First-principles data

DD-RSH-CAM with spin-orbit coupling gives thorium oxysulfide (ThOS) [P4/nmm, no. 129] an offset of the lowest direct gap above the band gap calculated with DD-RSH-CAM of 0.00 eV.

r2SCAN meta-GGA gives In2Ru (100) [P4/mmm, no. 123] a vacuum work function of 4.10 eV.